DFT results

LaIrAl6 [P4/mmm, no. 123] by r2SCAN → nearest neighbours (Al–Al) 2.51 Å, nearest neighbours (Ir–Al) 2.54 Å, nearest neighbours (La–Al) 3.28 Å
Ni8RhTe8 [Fm-3m, no. 225] by r2SCAN → nearest neighbours (Ni–Te) 2.47 Å, nearest neighbours (Rh–Te) 2.68 Å
Ta2NbRu [P4/mmm, no. 123] by r2SCAN → nearest neighbours (Ta–Ru) 2.77 Å, nearest neighbours (Ta–Nb) 2.82 Å
Y3Ag2Ga4 [C2/m, no. 12] by r2SCAN → nearest neighbours (Ga–Ga) 2.57 Å, nearest neighbours (Ag–Ga) 2.61 Å, nearest neighbours (Y–Ga) 3.02 Å